Simulation summary

At the GFN1-xTB (tight binding) level, W4SSe7 (P3m1) (+3.6% uniaxial strain along [1-100]) shows an energy relative to the unstrained cell of 12.35 meV/atom and a uniaxial stress, positive in tension of 5.680 GPa.
At the MACE-MPA-0 (machine-learned potential) level, a two-dimensional crystal of Bi₂Te₂Se (biaxial strain ε∥ = +0.8%) shows an energy relative to the unstrained cell of 0.901 meV/atom and a mean in-plane stress, positive in tension of 0.537 N/m.
At the WC level, ZnSe (zinc selenide) (+1% biaxial strain parallel to (111)) shows an energy relative to the unstrained cell of 1.177 meV/atom.
According to SevenNet-l3i5+D3(BJ) (machine-learned potential), cubic perovskite potassium magnesium fluoride (-0.5% biaxial strain parallel to (110)) has an energy relative to the unstrained cell of 0.298 meV/atom and a mean in-plane stress, positive in tension of -0.752 GPa.
According to EAM (force field), ordered W₀.₅Mo₀.₅Al₅ (No. 149) (+1.5% [11̄00] uniaxial strain, lateral dimensions fixed) has an energy relative to the unstrained cell of 1.173 meV/atom and a uniaxial stress, positive in tension of 1.334 GPa.
At the PBEsol level, Zn₆S₅Se (No. 115) (+1.5% [110] uniaxial strain) shows an energy relative to the unstrained cell of 0.801 meV/atom and a uniaxial stress, positive in tension of 0.880 GPa.
According to PET-OMAD-S (machine-learned potential), orthorhombic nickel germanide (shear strain of +3.38% between the [100] and [010] directions) has an energy relative to the unstrained cell of 5.081 meV/atom and a shear stress of 3.700 GPa.
According to PET-OMat-S (machine-learned potential), Ti3Pd4NiSi8 (Pm) (-1% uniaxial strain along [100]) has an energy relative to the unstrained cell of 0.536 meV/atom and a uniaxial stress, positive in tension of -1.191 GPa.